Task: estimate the r2SCAN ΔSCF on r2SCAN+rVV10 geometries result for a C atom (in C8H21HfN2; bonded to 2 H, N and C; C-N 1.46 Å, C-C 1.53 Å; one of 3 alike) of the adsorbed product of the step O-Hf(NEt2)3* → O-HfH(NEt2)2* + EtN=CHMe (earlier: Hf(NEt2)4 binds at O-H and loses NEt2 as HNEt2) on low-cristobalite SiO2 (101) facet terminated by single silanols at 4.9/nm² (surface coverage 0.61 nm⁻²) (remark: its lab check passed, but had no case like this; the product may have lower forms).
Answer: BE(C 1s) relative to E_vac of the surface prior to adsorption (single-line experimental calibration) 290.56 eV

Task: estimate the r2SCAN ΔSCF on r2SCAN+rVV10 geometries result for a C atom (bonded to O and Ru, and to 3 Ru of the surface; one of 3 alike) of intact adsorbed tricarbonyl(2,3-dimethylbutadiene)ruthenium on adsorbate-free Ru(0001) (surface coverage 0.99 nm⁻²) (remark: its lab check passed, but had no case like this; at best metastable, as a reacted form is lower).
Answer: C 1s XPS peak position on a Fermi-referenced binding-energy scale calibrated with one measured line 285.35 eV